According to HSE06 on r²SCAN geometries, an O atom (neighbours Ga at 1.91 Å (which has 5 O), In at 2.09 Å (5 O), In at 2.35 Å (6 O), In at 2.40 Å (6 O); 2.88 Å from the defect) at an O vacancy (charge +2; the missing O was bonded to 2 In and 1 Ga; nearest metals In at 2.1 Å, Ga at 2.4 Å, In at 2.8 Å, In at 3.1 Å and In at 3.5 Å) in amorphous InGaO_x (In/Ga = 3/1) (remark: such values missed their lab check; a learned potential made the glass; includes a lasting rearrangement of the glass; the sign means little, as η is near 1) has a nuclear quadrupole coupling constant C_Q of ¹⁷O of -2.83 MHz and a quadrupolar asymmetry of 0.87.
According to transition-state theory on CCSD(T)//PBE0-D3(BJ), the gas-phase reaction Mg(OiPr)2 + NH3 → Mg(NH2)(OiPr) + iPrOH (remark: not checked against measurements; the saddle lies below the separated products; the reactants first form a complex; the barrier from the reactants' complex may be much higher) has a log10(k′/s⁻¹), with k′ the pseudo-first-order rate constant at 100 Pa co-reactant and 200 °C of 2.0, a log10(k′/s⁻¹), with k′ the pseudo-first-order rate constant at 100 Pa co-reactant and 300 °C of 3.3 and a log10(k′/s⁻¹), with k′ the pseudo-first-order rate constant at 100 Pa co-reactant and 400 °C of 4.1.
According to r²SCAN + Landauer transport, N-doped Σ5 (310)[001] symmetric tilt grain boundary in fcc Ir (interstitial, 4.28 solute atoms/nm²) (remark: this method missed its lab check on pure metals' clean boundaries; the solute changed the boundary's structure; the functionals differ widely on the added resistance; may not be converged) has an increase in resistance-area product over the clean boundary of -0.018 fΩ m², a specific resistance (resistance × area) of 0.771 fΩ m², an average probability of electron reflection of 61.2 % and a ballistic Landauer conductance per unit area of 0.7930 ×10¹⁵ S/m².
At the PBEsol (partly with r²SCAN force constants) + T-matrix and Boltzmann transport level, N-site C (C$_{N}$) in wurtzite AlN (charge 0, 1 unpaired e⁻, defect conc. 1E20/cm³) (remark: the same calculation in r2SCAN missed its lab check; leaves out scattering by the defect's spin or reorientation; from a small supercell, whose images affect the defect strongly; rough, as a distortion around the defect is nearly unstable; the force constants are rough; sensitive to a small gap between the defect's levels) shows a mean inverse phonon lifetime at 2 THz from the defect mass difference alone of 0.00070 ns⁻¹, a mean inverse phonon lifetime at 3 THz from the defect mass difference alone of 0.0035 ns⁻¹, a mean inverse phonon lifetime at 4 THz from the defect mass difference alone of 0.011 ns⁻¹, a mean inverse phonon lifetime at 6 THz from the defect mass difference alone of 0.066 ns⁻¹, a mean inverse phonon lifetime at 8 THz from the defect mass difference alone of 0.25 ns⁻¹ and a mean inverse phonon lifetime at 12 THz from the defect mass difference alone of 0.16 ns⁻¹.